DFT results

Calculations on rhombohedral KRbSn<sub>2</sub>O<sub>3</sub> (potassium rubidium tin oxide) [R-3m, #166] with DFT (PBE) yield a computed band gap of 0.91 eV.